r2SCAN+rVV10 predicts that a single layer of Ga2Se3 adopting an α-In2Se3-type lattice (at +2% biaxial strain, uniform polarization reversal at fixed lattice) (remark: not checked against measurements) has a switching barrier of 22.14 meV per 5-atom cell.
LDA predicts that monolayer In2Se3 with the α-In2Se3-type structure (at -2% biaxial strain, uniform polarization reversal at fixed lattice) (remark: not checked against measurements) has a switching barrier of 22.76 meV per 5-atom cell.
LDA gives a single layer of Ga2S3 adopting an α-In2Se3-type lattice (at +1% biaxial strain, uniform polarization reversal at fixed lattice) (remark: not checked against measurements) a switching barrier of 120.74 meV per 5-atom cell.
PBEsol gives a single layer of In2S3 adopting an α-In2Se3-type lattice (at -4% biaxial strain, uniform polarization reversal at fixed lattice) (remark: not checked against measurements) a switching barrier of 6.95 meV per 5-atom cell.